DFT results

With r²SCAN, we obtain for trigonal Ga2Rh2ScLa(0001) in P-3m1 (outermost layer half a layer of La, subsurface Ga) an E_surf of 1.32 J/m2.
With r²SCAN, we obtain for double perovskite ReMgSr2O6 a magnetic moment on the rhenium atom of 0.47 μ_B.
Calculations on a bromine-for-nitrogen substitution in wurtzite gallium nitride in P6_3mc (growth conditions most conducive to defect formation) with r2SCAN with HSE06 band edges (remark: further charges may be stable) yield a formation energy (charge +2, Fermi level at VBM) of -0.21 eV, a formation energy (charge +1, Fermi level at VBM) of 2.88 eV and a formation energy (charge 0, Fermi level at VBM) of 6.05 eV.
With r²SCAN, we obtain for Al migration by the vacancy mechanism in MgO in Fm-3m (rock-salt, on Mg's site, paired with a vacancy of Mg, charge -1) a barrier to long-range migration in three dimensions of 2.20 eV and a highest solute-jump saddle-point energy Esp of 2.20 eV.
Calculations on CaCu5-type Cu5Sr(10-11) (outermost layer half a layer of Cu, subsurface Cu and SrCu2) with r²SCAN yield a WF of 3.65 eV.
Calculations on a random alloy of Bi2Te2Se0.267S0.733 in R-3m with r2SCAN+rVV10 yield a mixing energy per atom (ΔE_mix) of 1.5 meV atom⁻¹, a regular-solution coefficient of the mixing energy of 0.039 eV per shared site, a ρ of 7.41 g/cm³ and an excess volume over the linear Vegard interpolation between end members of -0.1 %.
Calculations on Ag vacancy in Ag2WO4 in Pnnm (site 4e at 0 0 0.28) with r2SCAN with HSE06 band edges (remark: further charges may be stable) yield an unpaired electron count at charge 0 of 1 and an unpaired electron count at charge -1 of 0.00.
Calculations on a sodium-for-silicon substitution in beta-silicon nitride with r2SCAN with HSE06 band edges yield a zero-phonon energy for electron capture at a centre of charge -2 of 3.16 eV, a lattice relaxation energy for electron capture by the -2 charge state of 0.84 eV, a mean energy of the phonons coupled to electron capture by a center of charge -2 of 97 meV, a Huang–Rhys factor S (lower bound, electron capture, q = -2) of 8.6, a classical NMP barrier (e⁻ capture, initial charge state -2) of 1.60 eV and an Eem (radiative e⁻ capture, initial charge -2) of 2.32 eV.
With r2SCAN+rVV10, we obtain for cubic ordered Mg0.75Zn0.25Te(210) in P-43m (outermost layer half a layer of MgZn, subsurface Te, from the bulk band edges) an EA of 3.68 eV.
With r2SCAN with HSE06 band edges, we obtain for a magnesium-for-copper substitution in hexagonal CuTb3SiSe7 in P6_3 (remark: 4f levels left out) a donor level (+/0) above Ev of 2.32 eV and a donor level (+/0) below Ec of 0.03 eV.
Calculations on Ca vacancy in Ca4PdN2 in Cmcm (site 8f at 0 0.26 0.6) with r2SCAN with HSE06 band edges (remark: further charges may be stable) yield a donor level (+/0) above Ev of 0.29 eV, a donor level (+/0) below Ec of 0.47 eV, an acceptor level (0/-) above Ev of 0.67 eV and an acceptor level (0/-) below Ec of 0.09 eV.
With r²SCAN, we obtain for rhombohedral Mg17Ba2(01-12) in R-3m (outermost layer 2 Mg, subsurface Ba) a WF of 3.29 eV.
With r²SCAN, we obtain for a neutral oxygen-site vacancy in tetragonal Ti2Sr2Sb2OF2 in I4/mmm (O-rich limit) a formation energy of the unrelaxed defect of 6.14 eV and a change in net magnetic moment of 0.2 μ_B.
Calculations on rhombohedral MnSiTe3 in R-3 with r2SCAN+rVV10 yield an E_exf of 19.7 meV/Å², an E_exf of 80 meV atom⁻¹, a monolayer density of states at the Fermi level of 0.42 per eV per atom and a single-layer work function Φ of 5.15 eV.
With r2SCAN with HSE06 band edges, we obtain for a chromium-for-bismuth substitution in trigonal Bi2SrO6 in P-31m a zero-phonon line (ZPL) for hole capture at q = 0 of 1.59 eV, a Franck–Condon shift for hole capture at charge 0 of 0.65 eV, an average phonon energy for hole capture in charge state 0 of 49 meV, a lower bound on the Huang–Rhys factor S for hole capture in charge state 0 of 13.4, a classical NMP hole-capture barrier (initial charge state 0) of 0.33 eV and a peak photon energy emitted if hole capture by the 0 charge state is radiative of 0.93 eV.
With r2SCAN with HSE06 band edges, we obtain for a nitrogen-for-sulfur substitution in monoclinic In5Bi3S12 in C2/m (Wyckoff position 4i (0.19, 0, 0.35), at the chemical potential limit that most favours the defect) a formation energy (charge +3, Fermi level at VBM) of 0.36 eV, a formation energy (charge +2, Fermi level at VBM) of 1.50 eV, a formation energy (charge +1, Fermi level at VBM) of 2.28 eV, a formation energy (charge 0, Fermi level at VBM) of 3.24 eV and a formation energy (charge -1, Fermi level at VBM) of 3.80 eV.
With HSE, we obtain for the (101) surface of Cu2GaAlS4 in I-4 (ending in S over Al, S and Ga, from the bulk band edges) an EA of 3.63 eV.
Calculations on a strontium antisite on the bismuth site in triclinic SrBi6O20P4 in P-1 (site multiplicity 2, Wyckoff letter i, coordinates 0.44, 0.79, 0.08) with r2SCAN with HSE06 band edges (remark: further charges may be stable) yield a zero-phonon energy for electron capture at a centre of charge 0 of 4.09 eV, a lattice relaxation energy for electron capture by the 0 charge state of 1.31 eV, a mean energy of the phonons coupled to electron capture by a center of charge 0 of 42 meV, a Huang–Rhys factor S (lower bound, electron capture, q = 0) of 31.7, a classical NMP barrier (e⁻ capture, initial charge state 0) of 1.46 eV and an Eem (radiative e⁻ capture, initial charge 0) of 2.77 eV.
Calculations on the (100) surface of NbPd3Zn2 in P4/mmm (ending in half a plane of NbZn2 over 3 Pd) with r²SCAN yield a WF of 4.14 eV.
With r2SCAN with HSE06 band edges, we obtain for In on Cd's site in Cu2CdSiTeSe3 in Cm a zero-phonon line (ZPL) for hole capture at q = 0 of 1.16 eV, a Franck–Condon shift for hole capture at charge 0 of 0.30 eV, an average phonon energy for hole capture in charge state 0 of 23 meV, a lower bound on the Huang–Rhys factor S for hole capture in charge state 0 of 12.7, a classical NMP hole-capture barrier (initial charge state 0) of 0.63 eV and a peak photon energy emitted if hole capture by the 0 charge state is radiative of 0.87 eV.
With r2SCAN+rVV10 with HSE06 band edges, we obtain for a nitrogen-for-sulfur substitution in monoclinic NbS4 in C2/c (8f site at (0.23, 0.31, 0.76), most favorable growth conditions for the defect) a formation energy ΔEf with the Fermi level at the center of the bandgap of 2.54 eV.
With r²SCAN, we obtain for monoclinic IrInO4(001) in P2_1/c (outermost layer O, subsurface O and InIr) a shift of the outer O atoms toward the vacuum, relative to the slab midplane of -0.08 Å.
Calculations on a disordered solid solution of Sc0.35In0.65NbO4 in P2/c with HSE yield an energy of the lowest conduction band near the k-point (0.04, 0.5, −0.13) above the valence-band top of 4.94 eV, an energy of the lowest conduction band near the k-point (0.16, 0, 0.49) above the valence-band top of 5.00 eV, an energy of the lowest conduction band near the k-point (0.07, 0, −0.35) above the valence-band top of 5.08 eV, a bandgap to the zone-center conduction band edge of 5.10 eV, an energy of the lowest conduction band near the k-point (0.23, 0, −0.4) above the valence-band top of 5.11 eV and an energy of the lowest conduction band near the k-point (0, 0.5, 0.33) above the valence-band top of 5.14 eV.
With HSE, we obtain for arsenic at a substitutional site adjacent to interstitial hydrogen in diamond (carbon) (remark: As_C–H_i(+2) is lower with its parts further apart) a pairing energy (energy cost of separating the pair) for (As_C–H_i)^2+ formed from As_C^+ + H_i^+ of -1.16 eV.